Simulation summary

At the DFT (r2SCAN) level, a periodically ordered alloy containing 1 Fe_Al per 8 Al lattice sites in AlN (aluminum nitride) [P6_3mc, no. 186] (wurtzite structure, neutral Al7FeN8 cell of symmetry P3m1, in tension along [0001], other stresses relaxed) shows a distance between the Al-N neighbours that the load stretches most (at 12.5% tensile strain) of 2.123 Å, a distance between the Al-N neighbours that the load stretches most (at 15% tensile strain) of 2.232 Å and a distance between the Al-N neighbours that the load stretches most (at 17.5% tensile strain) of 2.374 Å.